DFT results

## orthorhombic Ti3Sr3O8 [Cmmm]
r²SCAN results
ΔE_f: -3.30 eV per atom

## monoclinic Sc5BiTl2Te10 [C2/m]
HSE results
ΔE_f: -1.11 eV per atom

## trigonal Sc8CaLiB8O3N3 [P3m1]
GGA-PBEsol results
ΔE_f: -1.68 eV per atom

## tetragonal Ga6NiSr [P4/mmm]
r²SCAN results
ΔE_f: -0.42 eV per atom

## BNSe [P21]
r2SCAN+rVV10 results
ΔE_f: -0.93 eV per atom

## monoclinic HfP2O7 [P2_1/c]
r²SCAN results
ΔE_f: -2.89 eV per atom

## Mg2NiO3 [Immm]
r2SCAN+U results
ΔE_f: -2.45 eV per atom

## orthorhombic Cs2H [Pbcn]
r2SCAN+rVV10 results
ΔE_f: -0.10 eV per atom

## SrLaFeMoO6 [P21]
r²SCAN results
ΔE_f: -2.71 eV per atom

## SrScHf4Pt4Cu2Sn5Sb [P3m1]
r²SCAN results
ΔE_f: -0.92 eV per atom

## cubic Ni4SrP12 [Im-3]
r²SCAN results
ΔE_f: -0.41 eV per atom

## CaCu2SnGeTe4 [P1]
r2SCAN+rVV10 results
ΔE_f: -0.46 eV per atom

## Rb6ZnTl6Sn6 [R-3]
r²SCAN results
ΔE_f: -0.20 eV per atom

## cubic ordered Mg0.75Zn0.25Po [P-43m]
r2SCAN+rVV10 results
ΔE_f: -0.60 eV per atom

## trigonal Sc3B3N [P-3m1]
GGA-PBEsol results
ΔE_f: -1.15 eV per atom

## BeAl2Se4 [I-4]
r2SCAN+rVV10 results
ΔE_f: -0.99 eV per atom